First-principles data

* PbB₂Se₃S (C2): HSE06 (remark: doubtful: it includes the strain energy of another functional's geometry) E_mix (ref. PbB₂Se₄ and PbB₂S₄, both I422) 2.996 meV atom⁻¹